Calculated properties

| Formula | Symmetry | System | Theory | Remark | Result |
|---|---|---|---|---|---|
| HgRhF6 | #148 | neutral mercury interstitial, supercell of 32 atoms | r2SCAN+rVV10 | - | total spin moment per cell 2 Bohr magnetons; maximum site-projected spin moment 0.376 Bohr magnetons |
| Ni3Se4O10Cl2 | #12 | substitutional iron on the nickel site (site 1 of 2), x_Fe = 16.7% | r2SCAN+rVV10 | not the ground state | total spin moment per cell 14 Bohr magnetons; maximum site-projected spin moment 3.560 Bohr magnetons |
| germania (GeO2) | #87 | substitutional vanadium on the germanium site, x_V = 25% | PBEsol | - | total spin moment per cell 1 Bohr magnetons; maximum site-projected spin moment 0.814 Bohr magnetons |
| MgAl2Se4 | I-42m | Sb substituting for Se, 1 in 20 | MS1 | - | total spin moment per cell 0.998 Bohr magnetons; maximum site-projected spin moment 0.299 Bohr magnetons |
| CuMn2InSe4 | I-42m | neutral Cu-on-Se antisite, 32-atom cell | r2SCAN | doubtful | total spin moment per cell 0.333 Bohr magnetons; maximum site-projected spin moment 4.290 Bohr magnetons |
| thortveitite (scandium disilicate) | #12 | substitutional palladium on the scandium site, x_Pd = 10% | r2SCAN | - | total spin moment per cell 1 Bohr magnetons; maximum site-projected spin moment 0.646 Bohr magnetons |
| Co4B6O13 | #217 | neutral copper at an interstitial site, supercell of 46 atoms | LDA | not the ground state | total spin moment per cell 23 Bohr magnetons; maximum site-projected spin moment 2.479 Bohr magnetons |
| TiCu2Al | #225 | substitutional vanadium on the titanium site, x_V = 25% | WC | doubtful | total spin moment per cell 1.83 Bohr magnetons |
| In3Ga3S2Se4 | #156 | neutral gallium vacancy defect (site 2 of 3), supercell of 36 atoms | r2SCAN+D3(BJ) | doubtful: the moment doesn't fit the electron count, so bands are partly filled on this k-mesh | total spin moment per cell 0.625 Bohr magnetons; maximum site-projected spin moment 0.051 Bohr magnetons |
| BaLaNO | #26 | neutral fluorine at an interstitial site, supercell of 32 atoms | PBEsol | doubtful: the moment doesn't fit the electron count, so bands are partly filled on this k-mesh | total spin moment per cell 0.773 Bohr magnetons; maximum site-projected spin moment 0.086 Bohr magnetons |
| bixbyite scandia | - | substitutional tin on the scandium site (site 2 of 2), 1/16 substitution | WC | - | total spin moment per cell 1 Bohr magnetons; maximum site-projected spin moment 0.311 Bohr magnetons |
| InAl4P4Sb | #160 | neutral phosphorus vacancy defect (site 1 of 4), supercell of 40 atoms | DD-r2SCANH | doubtful | total spin moment per cell 0.500 Bohr magnetons; maximum site-projected spin moment 0.069 Bohr magnetons |